Computed values

Calculations on PbMgS2 (P3m1, no. 156) with r²SCAN yield a mean atomic volume of 28.2 Å^3/atom.
With r2SCAN+SOC, we obtain for Sn6SiGe3 (Imm2) (at 1 GPa) an electronic density of states near the Fermi level (within about 0.2 eV) of 0.065 states/eV per atom.
With r2SCAN+D3(BJ), we obtain for C4H3BrN2 (P21/c, no. 14) an electron band mass of 4.02 m_e.
With r2SCAN+rVV10, we obtain for C4H8CuN2O4 (P21/c, no. 14) a net magnetic moment μ of 0.05 μB per atom.
With r²SCAN, we obtain for TaPCl (Cm, no. 8) an electronic density of states near the Fermi level (within about 0.2 eV) of 0.269 states/eV per atom.
Calculations on V4Rh4As3P (Pm, no. 6) (constrained to the Nb4Rh4As3P lattice) with r²SCAN yield an electronic density of states near the Fermi level (within about 0.4 eV) of 0.713 states/eV per atom, a spin polarisation of the electronic states near the Fermi level of 22.18 % and a largest atomic spin magnetic moment of 1.843 Bohr magnetons.
Calculations on Nb2Mo3 (R-3m) with HSE06 yield a calculated energy gap of 0.00 eV.
Calculations on Mn6S4SeTe (Cm, no. 8) (+1.5% [001] uniaxial strain, lateral dimensions fixed) with r²SCAN (remark: not the ground state) yield a net magnetic moment μ of 2.50 μB per atom.
With PBEsol, we obtain for NbMn3Pd12 (P4/mmm, no. 123) a formation energy from the elements of -0.27 eV per atom.
With PBEsol, we obtain for Co4CuPt3 (Cm, no. 8) a net magnetic moment μ of 1.02 μB per atom.
Calculations on Zr4Ni5Pt3Sn4 (P-43m) with r²SCAN yield an electronic density of states near the Fermi level (within about 0.4 eV) of 0.552 states/eV per atom.
With AM05, we obtain for chalcopyrite CdGeAs2 (I-42d) a mean atomic volume of 25.3 Å^3/atom.